Calculated properties

| compound | symmetry | functional | adsorption energy of H less that of OH by RPBE [eV] |
|---|---|---|---|
| Cu<sub>2</sub>Ni | Immm, no. 71 | RPBE | -0.60 |